Calculated properties

When ZrSnTe₄ [#36] is calculated with HSE06, the calculated min. direct gap is 0.84 eV and the calculated band gap with SOC is 0.63 eV. We ran r²SCAN+rVV10 on Hf₂SiSe₂ [#166] and found that its net magnetic moment μ is 0.0 μB/atom. When Lu₂Zn₁₇ [#166] is calculated with r²SCAN, the net magnetic moment μ is 0.0 μB/atom. When a (-211)-oriented surface of PtICl [#2] is calculated with r²SCAN+rVV10, the surface energy γ is 0.2 J m⁻². We ran r²SCAN on a (001)-oriented surface of SrCu₉Si₄ [#140] (remark: on (001), C next to Cu, O to Cu, Si and Sr) and found that its EFS(CO₂ dissociation, adjacent fragments, r²SCAN) is -1.07 eV. We ran the study of a defect (r²SCAN, against HSE06's band edges, with one trapped carrier's self-interaction removed) on Ca on Ga's site in wurtzite GaN [P63mc] and found that its ΔHf of the defect at EF = E_VBM + Eg/2 in its most favorable growth limit is 2.35 eV. When the point defect Heᵢ in NbCoSi [#62] is calculated with r²SCAN, the binding energy of a single interstitial He atom is -4.44 eV, the relaxation volume of one He interstitial is 5.5 Å^3 and the ΔM_tot of the cell on adding one He atom is 0.00 μ_B. When Sc7TaW12O48 [P1] is calculated with HSEsol (remark: the magnetic order is undecided), the maximum local moment m_max is 0.48 μ_B and the magnetic polarization J is 0.02 T. When LiInCr4S8 [F-43m] is calculated with r²SCAN, the E_form is -1.1 eV atom⁻¹. We ran the study of a defect (r²SCAN+rVV10, against HSE06's band edges) on the point defect V_{Se} in Rb₂PdSe₂ [#71] and found that its ΔHf of the defect at EF = E_VBM + Eg/2 in its most favorable growth limit is 1.44 eV. When Sr2Cu2ZrS5 [C2/m] is calculated with r²SCAN, the E_form is -1.7 eV atom⁻¹. We ran r²SCANh on MnGa7Al24N32 [Cm] (remark: the magnetic order is undecided) and found that its maximum local moment m_max is 3.23 μ_B and its magnetic polarization J is 0.07 T. We ran r²SCAN on Mg5SeS4 [R-3m] and found that its rigidity modulus is 55 GPa and its Young's modulus is 133 GPa. When Ta₄Nb₂C₅ [#12] is calculated with PBEsol, the density is 12.37 g/cm^3, the E_hull (compound itself excluded from the hull) is 4 meV per atom and the DOS(EF) is 0.34 per eV per atom. When chalcopyrite CuAlSe₂ is calculated with an optimally tuned hybrid with spin-orbit coupling, the calculated energy gap is 2.6 eV. As measured, it has a band gap of 2.7 eV (chalcopyrite, 298 K). When Tm₃O₄Cl [#63] is calculated with r²SCAN+rVV10, the bulk modulus B0 is 127 GPa. We ran r²SCAN+U on Zn₈Fe₄(NO₄)(PO₄)₇ [#1] and found that its volume is 12 A^3/atom. When CaLa₈Hf₁₅Ir₁₆ [#115] is calculated with r²SCAN, the E_form is -0.9 eV atom⁻¹. We ran DD-r²SCANH with spin-orbit coupling on olivine-type Cd₂GeO₄ and found that its calculated energy gap is 4.0 eV. In experiments on it, the band gap is 3.15 eV (indirect). We ran HSE06 on Sr₂SeS [#166] and found that its calculated min. direct gap is 3.76 eV. We ran PBEsol on Er6CoTe2 [Amm2] (remark: 4f moments left out) and found that its net magnetic moment μ is 0.0 μB/atom. We ran HSE06 on GdInO₃ [#185] and found that its calculated min. direct gap is 3.67 eV and its calculated band gap with SOC is 3.42 eV. We ran r²SCAN on Hf₈Ti₁₅OsO₄₈ [#1] and found that its E_form is -3.3 eV atom⁻¹. When Pb₂TeSe [#166] is calculated with HSE06, the valence band complexity factor Nv*K* from HSE06 is 2.4, the hole mass mh along the lowest-mass direction with the HSE06 hybrid functional is 0.07 m0, the HSE06 hole effective mass along the heaviest direction is 0.08 m0, the minimum vertical separation between the two highest valence bands near the VBM (HSE06) is 0.78 eV, the assured hole Fermi surface complexity factor (HSE06) is 1.0 and the assured HSE06 hole DOS effective mass is 0.07 m0.